Computed values

CrV2WN4 [P-6m2], point defect O(N) (next to 3 V and 3 W), 1/16 substitution | rMS-RPBEl (remark: doubtful: it includes the strain energy of another functional's geometry) | ΔE_sub -0.06 eV
Pt5NiAs [Pmmm], point defect Si(As), 1/4 substitution | r²SCAN (remark: doubtful: the run may have ended in a false, metastable or unconverged electronic or spin state) | ΔE_sub -1.71 eV
ZnN2O6 [Pa-3], As substituting for N, 1 in 8 | GGA-PBEsol | ΔE_sub -1.14 eV
Sc5BiTe4 [C2/m], point defect S(Te) (site 1 of 2), 1/12 substitution | r2SCAN+SOC (remark: doubtful: it includes the strain energy of another functional's geometry) | ΔE_sub -1.97 eV
Y2AgAl8 [Cmmm], Zn substituting for Al (site 2 of 3), 1 in 24 | PET-OMAD-S (machine-learned potential) | ΔE_sub 0.09 eV
TaNi6Zn [P-6m2], Au substituting for Zn, 1 in 6 | GGA-PBEsol | ΔE_sub 0.92 eV
YNi3Ga2 [P6/mmm], point defect Ca(Y) (6-fold site), 1/6 substitution | PET-MAD-S 1.6 (machine-learned potential) | ΔE_sub 0.45 eV
Ti3Ni4 [R-3], point defect Fe(Ni) (8-fold site), 1/16 substitution | GGA-PBEsol | ΔE_sub 0.04 eV
Au7AgIn2Sn2 [C2/m], point defect Ga(Sn), 1/4 substitution | GGA-PBEsol | ΔE_sub 0.29 eV
CsFeF4 [P4/nmm], point defect Ba(Cs) (site 2 of 2), 1/4 substitution | r²SCAN (remark: not the ground state; doubtful: two programs disagree under PBEsol) | ΔE_sub -3.32 eV
Nb3SnS6 [P6322], point defect Ta(Nb) (site 2 of 2), 1/12 substitution | HSE06 | ΔE_sub 0.09 eV
NbMoCr4 [F-43m], V substituting for Mo, 1 in 4 | r²SCAN | ΔE_sub -0.22 eV